crystal	symmetry	system	method	remark	highest optical phonon frequency at Γ [1/cm]
δ-TiN	-	-2% biaxial strain in the (111) plane	HSE	without LO-TO splitting	582
W5Ti3	P-4m2, tetragonal	-	PET-MAD-S 1.6 (machine-learned potential)	without LO-TO splitting	308